With harmonic transition-state theory on r2SCAN+rVV10//rev-vdW-DF2, we obtain for the reaction Ru(tmm)(CO)3* → Ru(tmm)(CO)2* + CO* on Ru(10-15) precovered with 2.4 tmm per nm² (1.69 nm² cell, tmm: trimethylenemethane) (remark: the same calculation in rev-vdW-DF2 missed its lab check on clean surfaces' barriers; a ligand is bound by another atom than usual; may be too fast, as any rise to the separated fragments isn't counted) a log10 of the forward rate constant in s⁻¹ at 200 °C of 12.5, a log10 of the forward rate constant in s⁻¹ at 300 °C of 12.6 and a log10 of the forward rate constant in s⁻¹ at 400 °C of 12.6.